First-principles data

formula	symmetry	theory	remark	result
Sb4Se3	R-3m	HSE06 + SOC	-	undoped Seebeck coefficient with scattering by density of states (300 K) 97 μV/K; undoped Seebeck coefficient with scattering by density of states (600 K) 59 μV/K; undoped Seebeck coefficient with scattering by density of states (900 K) 35 μV/K
Ce(SO₄)₂·4H₂O	Fddd, #70	r²SCAN + SOC	The undoped crystal's own electrons and holes change the coefficient by 10 μV/K or more up to 10¹⁸ per cm³ at 900 K, and the second set's often at heavier doping and lower temperature too. Those values hang on the gap, and on giving electrons and holes the same relaxation time. r2SCAN usually makes a gap too narrow. HSE06 gives these bands a gap of 2.56 eV; The holes are so heavy that they may hop rather than move in bands, which the calculation assumes	undoped Seebeck coefficient (900 K) 772 μV/K